| Compound | Symmetry | Case | Method | Remark | Result |
|---|---|---|---|---|---|
| monoclinic HfO₂ | P2₁/c | La dopant on a Hf site, charge +2, spin 3/2, about C1 symmetry, nucleus: Hf with 7 O at 2.00 to 2.31 Å, 7.45 Å from the atom with the most spin | PBEsol on HSE06 geometries | a lower, rearranged state exists | atomic spin population (Voronoi partitioning) -0.009 electrons |
| wurtzite ZnO | P6₃mc | vanadium dopant on a Zn site, total magnetization (μB): 1 for q = +2, 2 for q = +1 | r2SCAN | - | mass-weighted atomic displacement between the relaxed +2 and +1 charge states 1.55 amu^½ Å; maximum ionic displacement between the +2 and +1 charge states 0.11 angstrom |
| zinc-blende GaP | F-43m | Sb migration by the interstitial mechanism, path: the lowest for long-range travel, charge -1 | HSE06 | a rival form or path lies close; not checked against measurements | activation volume for migration (positive when the barrier increases with pressure) -2.4 Å³; dE_m/dε for in-plane biaxial strain, (001) plane (ε > 0 in tension, min. over orientations) -44 meV/%; biaxial strain sensitivity of the activation energy for migration, (001) plane, tension positive, signed maximum over orientations 133 meV/%; (∂Em/∂ε)_min over orientations, uniaxial stress along [110], tension positive -22 meV/%; maximum strain derivative of the migration barrier over orientations, uniaxial stress along [110] (tensile strain positive) 141 meV/% |
| the reaction HCl* → Cl* + H* on Ru/Si-terminated CsCl-type RuSi(110) precovered with 6.2 P per nm² | - | 0.97 nm² cell | harmonic transition-state theory on RPBE//rev-vdW-DF2 | - | log₁₀ of the forward rate constant kf (s⁻¹) at 200 °C 7.5; log₁₀ of the forward rate constant kf (s⁻¹) at 300 °C 8.2; log₁₀ of the forward rate constant kf (s⁻¹) at 400 °C 8.7; base-10 logarithm of the reactive sticking coefficient at 300 °C -7.0 |
| the aqueous cleavage of the Si-O bond of Si(CF3)(OH)2-OSiH3 (a cluster model of a low-k film or a silane's monolayer) by F⁻ | - | 3 further explicit waters, etchant at 1 mol/L, associative path | PBE0-D3(BJ)/SMD//B3LYP-D4 | this method missed its lab check; the change with temperature is unreliable | decadic logarithm of the Eyring–Polanyi rate per bond in s⁻¹ at 80 °C with etchant at 1 mol dm⁻³ 2.4 |
| ScAl₇N₈ | Cm | Bi dopant on a Sc site, alloy with ordered site occupancies, growth conditions best suited to forming the defect, μ_Bi − μ_Bi(elemental) = 0 eV, μ_Sc − μ_Sc(elemental) = -3.33 eV | r²SCAN with HSE06 band edges | the host itself is unstable; the chemical potentials are unsure; not checked against measurements | E_form at the VBM (q = +2) -0.71 eV; E_form at the VBM (q = +1) 1.46 eV; E_form at the VBM (q = 0) 4.39 eV; E_form at the VBM (q = -1) 9.35 eV; E_form at the VBM (q = -2) 14.60 eV; E_form at the VBM (q = -3) 20.36 eV |
| H interstitial in amorphous In-Ge-O (In:Ge = 5:1) | - | 155-atom supercell, sample 3, EF at the CBM, referenced to ½H₂ | DD-PBE0 | a learned potential made the glass; not checked against measurements | formation energy of the energetically most favourable site, charge +1 -0.90 eV; energy of formation at the most favourable site (charge -1, only the hydride included at -1) 0.66 eV; lowest formation energy over all sites for a hydroxyl next to two trapped electrons at charge -1 -0.16 eV |
| rutile TiO2 | P42/mnm | Fe on Ti's site, net spin 5 μB at charge -1 and 4 μB at charge -2 | DD-r²SCAN | depends on the cell's size; the host also self-traps holes; such barriers missed their lab check, and real ones can be far lower | classical h⁺ capture barrier (CCD curve crossing, q_initial = -2) 1.22 eV |
| wurtzite GaN | P6₃mc | vacancy–P complex (V_N–P_N), spin magnetic moments of 0 and 1 μB in charge states +1 and 0, respectively, metastable in charge state +1 | r²SCAN + one-dimensional multiphonon theory with HSE06 coupling | other routes probably dominate; such values missed their lab check badly, and real capture can be far faster | electron trapping cross-section at 300 K, direct multiphonon mechanism, trap charge +1 before capture 2.3e-15 cm²; hole-capture cross section of the 0 charge state at 300 K, direct multiphonon process 1.5e-21 cm² |
| BN | F4̄3m | Er dopant on a B site | DD-RSH-CAM | not converged with the cell's size | zero-phonon transition energy for electron capture by the q = +1 defect 5.90 eV; reorganization energy for electron capture by the q = +1 defect 0.75 eV; mean energy of the phonons coupled to electron capture by a center of charge +1 96 meV; classical barrier for nonradiative electron capture in the +1 charge state 8.91 eV; peak emission energy Eem for electron capture at charge +1 (if radiative) 5.15 eV; photoluminescence linewidth at 300 K for recombination of a conduction-band electron with the defect in charge state +1 0.64 eV |
| Zn₄SeS₃ | P4̄3m | B dopant on a S site, chemically ordered alloy | HSE06 | - | zero-phonon transition energy for electron capture by the q = 0 defect 1.69 eV; reorganization energy for electron capture by the q = 0 defect 0.46 eV; mean energy of the phonons coupled to electron capture by a center of charge 0 29 meV; lower bound on the Huang–Rhys factor S for electron capture in charge state 0 15.9; classical barrier for nonradiative electron capture in the 0 charge state 0.82 eV; peak emission energy Eem for electron capture at charge 0 (if radiative) 1.23 eV |
| non-crystalline In-Ga oxide of metal composition In:Ga = 2:1 | - | O atom (bonded to 3 In and 1 Ga at 1.92 to 2.43 Å), non-defective cell, melt-quench realization 4 | HSE06 on r²SCAN geometries | such values missed their lab check; a learned potential made the glass | NQCC C_Q for ¹⁷O 2.21 MHz |
| hexagonal La2O3 | P-3m1 | Hf on La's site next to Y on La's site, charge 0, spin 1/2, about C1 symmetry, nucleus: La with 7 O at 2.34 to 2.67 Å, 6.59 Å from the atom with the most spin | HSE06 | - | atomic spin population (Voronoi partitioning) 0.005 electrons; d-projected spin magnetization within the atom's PAW sphere 0.003 electrons; f-projected spin magnetization within the atom's PAW sphere 0.001 electrons |
| diamond cubic Si | Fd-3m | Au on Si's site next to interstitial Li, charge +1, spin 3/2, about C3v symmetry, nucleus: Si with 4 Si at 2.36 Å, 5.96 Å from the atom with the most spin, mean of 6 alike | HSE06 | the ground state is unsure; the isotropic part lacks core polarization | ²⁹Si principal hyperfine coupling constant (smallest in magnitude) -4.17 MHz; intermediate-magnitude principal value of the ²⁹Si hyperfine tensor -4.31 MHz; ²⁹Si HF tensor principal value Aii (largest in magnitude) -8.90 MHz |
| InGaZnO4 | P2/m | Hf on In's site next to W on In's site, with its cations ordered, on the In site with 6 O neighbours at a mean 2.19 Å and the In site with 6 O neighbours at a mean 2.19 Å, net spin 1 μB at charge +3 and 2 μB at charge +2, in a metastable form at charge +3 | DD-r²SCAN | the pair isn't bound at some charges; such values missed their lab check | emission linewidth at 0 K for hole capture by the +2 charge state 0.47 eV |
| extra Ag atom in amorphous SiO₂ with one OH group per six Si | - | charge q = +1, average of all cells | r2SCAN | not checked against measurements; the glass is a bond-switching model | migration barrier over 10 Å from the lowest-energy site 0.65 eV |
| the aqueous cleavage of the Si-O bond of Si-OH at a bridgehead of the cage Si(OSiH2O)3SiH (a cluster model of SiO2) by water | - | 3 further explicit waters, in pure water, associative path | ωB97M-V/SMD//B3LYP-D4 | this method missed its lab check; in ωB97M-V/SMD it lies below a neighboring minimum, so is no barrier from that side | G_rel of the 1st TS (forming Si–O bond, 25 °C, zero at separated reactants) 47.1 kJ mol⁻¹; Gibbs energy ΔG at 25 °C of transition state 2 (2 hydrogen transfers) referenced to infinitely separated reactants 83.8 kJ mol⁻¹; free energy of the third transition state (2 hydrogen transfers) relative to the isolated reactants at 25 °C 83.6 kJ mol⁻¹ |
| protolytic ligand exchange Ir(Me-amd)(CO)₂ + HCl → IrCl(CO)₂ + HMe-amd in the gas phase | - | HMe-amd: N,N'-dimethylacetamidine, Me-amd: N,N'-dimethylacetamidinate | transition-state theory with Eckart tunneling on PBE0-D3(BJ)//ωB97X-D3(BJ) | the same calculation in ωB97M-V missed its lab check on rates; overstated, as the saddle lies below the reactants; the pair may be trapped as a complex | log10 k at 100 °C (high-pressure limit, k in cm³ molecule⁻¹ s⁻¹) -16.3; log10 k at 200 °C (high-pressure limit, k in cm³ molecule⁻¹ s⁻¹) -14.4; log10 k at 300 °C (high-pressure limit, k in cm³ molecule⁻¹ s⁻¹) -14.0; log10 k at 400 °C (high-pressure limit, k in cm³ molecule⁻¹ s⁻¹) -13.9 |
| Ta | Im-3m | in shear on (123) along [-1-11], other stresses relaxed | r2SCAN | past the first instability in r2SCAN | shortest interatomic distance d(Ta–Ta) at the highest stress for pairs that were neighbours before straining 2.76 angstrom; max. Ta-Ta interatomic distance at max. stress (zero-strain neighbor list) 3.64 angstrom |
| hafnon (HfSiO₄) | - | Sb interstitial defect, in the lowest-energy configuration along its migration path | HSE06 | a rival form or path lies close; not checked against measurements | relaxation volume for q = -1, EF at the VBM 23.5 Å³; relaxation volume for q = -1, EF at the CBM 19.5 Å³ |
| non-crystalline In-Zn oxide of metal composition In:Zn = 1:5 | - | O atom (bonded to 1 In and 3 Zn at 1.93 to 2.23 Å), non-defective cell, melt-quench realization 5 | HSE06 on r²SCAN geometries | such values missed their lab check; a learned potential made the glass | NQCC C_Q for ¹⁷O 1.97 MHz |
| wurtzite AlN | P63mc | Ge on Al's site next to Zn on Al's site, charge -1, spin 1/2, about C1 symmetry, nucleus: Al with 4 N at 1.89 to 1.90 Å, 5.21 Å from the atom with the most spin | r²SCAN on HSE06 geometries | this charge is never the stable one; the isotropic part lacks core polarization | isotropic ²⁷Al HFCC 13.8 MHz; axial part b of the aluminum-27 hyperfine interaction (A∥ = A_iso + 2b) 0.48 MHz |
| rutile SnO₂ | - | Zn dopant on a Sn site, charge 0, spin 1, about C2v symmetry, nucleus: Sn with 6 O at 2.01 to 2.14 Å, 2.14 Å from the atom with the most spin, mean of 2 alike | r²SCAN on HSE06 geometries | a lower, rearranged state exists | atomic spin population (Voronoi partitioning) -0.007 electrons |
| β-Si₃N₄ | P6₃/m | Ti–C complex (Ti_Si–C_Si), charge -1, spin 1/2, about Cs symmetry, nucleus: Si with 4 N at 1.73 to 1.74 Å, 4.74 Å from the atom with the most spin | DD-PBE0 on HSE06 geometries | - | atomic spin population (Voronoi partitioning) 0.001 electrons |
| substitutional Sb on the Zr site in amorphous Zr₄₁Si₁₁N₄₈ | - | site average | RPBE on r²SCAN geometries | not checked against measurements; a learned potential made the glass; some hops don't start from their lowest state; other atoms move most in some hops; sites were chosen for an easy hop of the host's atom | jump barrier into an adjacent zirconium vacancy 0.60 eV |
| TiN(111) surface with a complete O layer in place of the next N layer and H on a third of the O atoms | - | band of the symmetric Si-C stretch of CH3 bonded to Si (one mode per cell) at the reacting site after the step O-H* + SiMe3(NMe2) → O-SiMe3* + HNMe2, 0.9 nm² surface cell | rev-vdW-DF2 | such values missed their lab check in r2SCAN+rVV10; an idealized termination; the product may have lower forms | vibrational frequency in the harmonic approximation 608 cm-1 |
| Ru(0001) surface with a monolayer of hydrogen adsorbed at fcc hollow sites | - | C atom (in C10H31N5Ta, which has no bond to the surface; bonded to 3 H and N; one of 10 alike) of reacted Ta(NMe2)5 (turned into C10H31N5Ta (with H from the slab, with no bond to the surface)), surface coverage 0.99 nm⁻² | PBEsol ΔSCF on r²SCAN+rVV10 geometries | not checked against measurements; other products may be lower; the hole is probably overscreened in this small cell; a charge-transfer final state, so the main line may lie higher | C 1s BE shift (adsorbate-free surface WF added, ref. C bonded to 3 H and N in PDMAT gas) 0.90 eV |
| NbAl₃ | I4/mmm | Ni diffusion via vacancies, occupying the Al lattice site, associated with a missing Al atom | optB86b-vdW on r²SCAN geometries | not checked against measurements; activation energies built on it missed their lab check | in-plane migration barrier, (001) plane 1.71 eV; upper limit on the migration energy for diffusion in all three dimensions 1.73 eV; peak energy of the highest impurity–vacancy exchange step, measured from the most strongly bound impurity–vacancy pair 1.71 eV |
| reactant complex of the gas-phase reaction Hf(CH3O)(MeCp)2(CH3) + HOSiH2OSiH2OH → Hf(OSiH2OSiH2OH)(MeCp)2(CH3) + CH3OH | - | singlet; path: proton relay through the neighboring OH; second reactant: a molecular model of a pair of neighbouring silanols; surface modeled: silica | ωB97X-D3(BJ) | - | d(Hf–O) for the bond formed by the reaction 3.93 angstrom; Hf–O Mayer BO (bond made in the reaction) 0.04; H-O distance, shorter of the reaction's new bonds 1.77 angstrom; MBO of the shorter H–O bond formed by the reaction 0.06; H–O bond length (longer bond formed by the reaction) 3.30 angstrom; Mayer BO of the longer H-O bond created by the reaction 0.00 |
| As dangling bond (backed by two Ga and one Al) with O in place of the As near the interface of Al2O3 on As-terminated GaAs(001) | - | in GaAs, 1.0 Å from the lower As-terminated GaAs(001)/Al₂O₃ interface (no. 2) | r2SCAN | one site in one model; shallow levels aren't counted | thermodynamically stable charge state for all Fermi levels in the GaAs gap 0.00 e |
| ZnO (P63mc) at a doping level of 1.2×10²¹ cm⁻³ (2.78% substitution of Zn by V) | - | neutral dopants arranged periodically, fixed undoped r2SCAN cell, without spin-orbit interaction | LAK on r²SCAN geometries | not checked against measurements | band centre of the minority-spin V d states in the conduction band above the VBM 4.78 eV; minimum energy of the minority-spin V d band within the conduction band, measured from the valence-band edge 4.32 eV; top of the minority-spin V d level in the conduction band above the valence band edge 5.35 eV; occupancy of the minority-spin V d resonance in the conduction band 0.0 %; fraction of the minority-spin V d conduction-band state localized on V 66 % |
| the aqueous cleavage of the Si-O bond of Si(CH2CH2CF3)(OH)2-OSiH3 (a cluster model of a low-k film or a silane's monolayer) by OH⁻ | - | 3 further explicit waters, etchant at 1 mol/L, associative path | ωB97M-V/C-PCM//B3LYP-D4 | this method missed its lab check; the change with temperature is unreliable | decadic logarithm of the Eyring–Polanyi rate per bond in s⁻¹ at 80 °C with etchant at 1 mol dm⁻³ 5.2 |